{"compound": "ordered Cd0.5Zn0.5Te", "space_group": "No. 122", "system": "without spin polarization", "method": "r2SCAN meta-GGA", "formation energy from the elements [eV atom⁻¹]": -0.56}
{"compound": "Al1 Sb1 Ti6", "space_group": "No. 200", "method": "r2SCAN meta-GGA", "crystallographic density Dx [g/cm³]": 5.14, "signed distance to the hull of all other phases (positive above) [meV atom⁻¹]": 27, "E_coh [eV atom⁻¹]": 4.62, "DOS at the Fermi level [per eV per atom]": 0.66}
{"compound": "ordered W0.875Mo0.125", "space_group": "No. 166", "system": "single lutetium impurity atom", "method": "r2SCAN meta-GGA", "ΔH_sol(Lu) [eV]": 1.17, "enthalpy of solution of Lu at saturation [eV]": 1.17, "Lu-induced volume change per dopant atom [Å³]": 5.3}
{"compound": "(0001)-oriented Bi2 Cl3 I6 Rb3 surface", "space_group": "No. 164", "method": "r²SCAN+rVV10", "ionisation energy [eV]": 6.31}
{"compound": "(100)-oriented In1 Sc5 surface", "space_group": "No. 65", "method": "r2SCAN meta-GGA", "surface energy [J/m^2]": 1.26}
{"compound": "Ti4Ga2AlGe5", "space_group": "I-4m2", "system": "(001) surface", "method": "r2SCAN meta-GGA", "surface energy [J/m^2]": 1.48}
{"compound": "ordered Mg0.75Cd0.25O", "space_group": "No. 31", "method": "HSE06 hybrid DFT", "theoretical electronic band gap [eV]": 3.73}
{"compound": "ordered ZnSe0.2S0.8", "space_group": "No. 119", "method": "r²SCAN+rVV10", "formation energy from the elements [eV atom⁻¹]": -0.94}
{"compound": "CuNb4Te2Se6", "space_group": "P63mc", "method": "r2SCAN meta-GGA", "crystallographic density Dx [g/cm³]": 6.21, "signed distance to the hull of all other phases (positive above) [meV atom⁻¹]": 27, "E_coh [eV atom⁻¹]": 4.62, "DOS at the Fermi level [per eV per atom]": 0.18}
{"compound": "Zn16Si16Sb31As", "space_group": "C2", "system": "(110) surface", "method": "r2SCAN meta-GGA", "remark": "may be polar", "surface energy [J/m^2]": 0.69}
{"compound": "Hg1 Na2 Pb1", "space_group": "No. 63", "method": "r²SCAN+rVV10", "crystallographic density Dx [g/cm³]": 6.75, "signed distance to the hull of all other phases (positive above) [meV atom⁻¹]": 27, "E_coh [eV atom⁻¹]": 1.75, "DOS at the Fermi level [per eV per atom]": 0.25}
{"compound": "Ca1 Cu1 Mg3", "space_group": "No. 65", "method": "r2SCAN meta-GGA", "magnetic moment per atom [μB per atom]": 0.00}